compound  space group  case  theory  result
Zr2V2GeSi  P4mm  -  SevenNet-l3i5 (machine-learned potential)  lowest optical phonon frequency at Γ (imaginary shown as negative) 107.9 1/cm
InAl5N6  No. 156  at 20 GPa  DFT-PBEsol  lowest optical phonon frequency at Γ (imaginary shown as negative) 67.33 1/cm; average ε_∞ 4.917; zero-frequency electronic refractive index (directional average) 2.217